DFT results

Ta3VCr7Al intermetallic in P3m1, No. 156, v(Ta)^0 (next to 1 Al, 12 Cr and 3 Ta), relative to the pure elements, supercell of 36 atoms
functional: LDA
remark: doubtful: it includes the strain energy of another functional's geometry
E_f: 5.34 eV

Nb6C3N in R3, No. 146, V(Nb)^0 (site 1 of 2), relative to the pure elements, supercell of 40 atoms
functional: vdW-DF-cx
remark: doubtful: it includes the strain energy of another functional's geometry
E_f: 4.70 eV

Ta5Ru6Cu intermetallic in Immm, No. 71, V(Ru)^0 (14-fold site), relative to the pure elements, supercell of 24 atoms
functional: PBEsol
E_f: 1.55 eV

Sc2Pd2Ga in Immm, neutral Ga interstitial, 30-atom cell, from the pure elements
functional: HSE06
remark: doubtful: it includes the strain energy of another functional's geometry
E_f: 0.05 eV